DFT results

With DFT-r2SCAN, we obtain for Bi substituting for S (site 1 of 3) in Y3CuSnS7 (space group P63) (1 in 14) a unit-cell parameter a of 9.827 Å, a c of 6.522 Å, a mean dopant–nearest-neighbour distance of 2.693 Å and a ΔV/V (per-atom volumes) of 6.151 %.
Calculations on a neutral cobalt-on-vanadium antisite defect in Ta2V3Co (space group R-3m) (24-atom supercell, referenced to the pure elements) with DFT-r2SCAN yield an energy of formation of 0.02 eV.
With DFT (LDA), we obtain for a neutral As vacancy (site 4 of 5) in In2Al5P2As5 (space group Cm) (42-atom cell) a calculated ε(lowest unoccupied) − ε(highest occupied) of 0.000 eV.
With DFT-PBEsol, we obtain for YZnFeO6 (space group P312) (remark: doubtful) a net spin moment of 0.27 μB/atom.
With DFT-r2SCAN, we obtain for the CaZnGe (11-20) surface (space group P6_3/mmc) (8.5 Å thick film) a surface energy γ of 1.12 J m⁻².
Calculations on Pd2AuAgSn4 (space group P-3m1) with DFT-PBEsol yield a DOS within ~0.2 eV of EF of 0.365 states/eV per atom.
Calculations on Ni2V2O7 (space group C2) with DFT-r2SCAN yield a total spin moment per cell of 12 μ_B and a maximum site-projected spin moment of 1.665 μ_B.
Calculations on Na2CdSiSeS3 (space group Cm) with DFT-PBEsol yield a calculated energy band gap of 2.23 eV.
With DFT-r2SCAN, we obtain for the neutral titanium vacancy in ordered Zr0.5Ti0.5CuSi2 (space group P4mm) (32 atoms/cell) a DOS within ~0.4 eV of EF of 0.393 states/eV per atom.
Calculations on the (110) surface of Bi2SeO6 (space group Ccce) (8.0 Å film) with DFT (LDA) yield an E_vac − E_VBM of 6.93 eV.
With r2SCAN+rVV10, we obtain for the FeCoNi2 (11-20) surface (space group P-3m1) (7.4 Å thick film) a work function Φ of 4.31 eV.
Calculations on the Pt2B (010) surface (space group Fddd) (4.3 Å thick film) with DFT-HSE06 (remark: doubtful: it includes the strain energy of another functional's geometry) yield a surface energy γ of 1.65 J m⁻².
With DFT-PBEsol, we obtain for La6Ga2BC (space group Cm) a mean atomic volume of 25.8 A^3/atom.
With DFT-PBEsol, we obtain for Cs2AgCoI5Cl (space group Cm) (remark: doubtful) a hole effective mass mh* harmonically averaged over directions of 1.923 m_0.
Calculations on the (11-20) surface of Mn4GaC2As (space group P-6m2) (7.3 Å film) with DFT-r2SCAN (remark: doubtful) yield a work function Φ of 4.41 eV.
Calculations on Pt5PdNi6 (space group Immm) with DFT-r2SCAN yield a unit-cell parameter a of 3.829 Å, a b-axis lattice constant of 7.136 Å, a c of 11.49 Å, a D_calc of 15.17 g cm⁻³, an average nearest-neighbor distance of 2.613 Å and an average distance d_avg from Ni to the 12 nearest atoms of 2.647 Å.
With vdW-DF-cx, we obtain for the YCu4Zn2 (100) surface (space group I4/mmm) (15.9 Å thick film) (remark: doubtful: it includes the strain energy of another functional's geometry) a surface energy γ of 2.00 J m⁻².
Calculations on a gallium dopant on a platinum site in RhPtCu2 (space group P4/mmm) (sublattice concentration 1/8) with HSEsol yield a DOS within ~0.4 eV of EF of 0.787 states/eV per atom.
Calculations on ordered InTe0.5Se0.5 (space group P2/m) with vdW-DF2 yield a bulk modulus B0 of 18 GPa.
With DFT-r2SCAN, we obtain for the neutral silicon vacancy (5-fold site) in Pt2GeSi2 (space group P-1) (30 atoms/cell) a DOS within ~0.4 eV of EF of 0.313 states/eV per atom.
With DFT-r2SCAN, we obtain for the Mg4IrPdIn2 (11-20) surface (space group P-6m2) (9.2 Å thick film) an average nearest-neighbor distance of 2.695 Å, a separation of the film's two opposite outermost atomic planes of 7.973 Å and a shortest interatomic distance of 2.585 Å.
Calculations on a neutral Sb vacancy (site 1 of 5) in Ga2Al4AsSb5 (space group C2) (36-atom cell) with DFT (LDA) (remark: doubtful) yield a total spin moment per cell of 0.500 μ_B and a maximum site-projected spin moment of 0.107 μ_B.
With DFT-HSE06, we obtain for ordered Mg0.4Cd0.4Zn0.2Te (space group I-4m2) a calculated largest energy gap near the Fermi level of 2.172 eV and a calculated ε(lowest unoccupied) − ε(highest occupied) of 2.172 eV.
Calculations on an antimony dopant on a silicon site in Ba2SiS4 (space group Ama2) (sublattice concentration 1/4) with DFT-HSE06 yield a calculated largest energy gap near the Fermi level of 1.467 eV, a calculated ε(lowest unoccupied) − ε(highest occupied) of 1.025 eV, a total spin moment per cell of 1 μ_B and a maximum site-projected spin moment of 0.254 μ_B.